First-principles data

Compound  System  Theory  Remark  Result
m-hafnia  Sn_Hf-Ca_Hf complex, charge -1, spin 1/2, about C1 symmetry, nucleus: Hf with 7 O at 1.98 to 2.32 Å, 2.09 Å from the atom with the most spin  PBEsol on HSE06 geometries  this charge is never the stable one; the isotropic part lacks core polarization  A_iso(¹⁷⁷Hf) -15.5 MHz; axial part (A∥ − A_iso)/2 of the ¹⁷⁷Hf hyperfine tensor 1.17 MHz
SiO2(101) (α-cristobalite, single SiOH: 4.9 nm⁻²)  O atom (bonded to C and In; accepting 2 H bonds from O) of intact adsorbed InMe2(OiPr), θ = 0.61 nm⁻²  r²SCAN+rVV10  at best metastable, as a reacted form is lower  bond length d(O-C) 1.44 Å; bond length d(O-In) 2.16 Å; closest H···acceptor contact distance in hydrogen bonds received from O–H groups 1.55 Å; height above the topmost non-hydrogen atom of the adsorbate-free surface 1.4 Å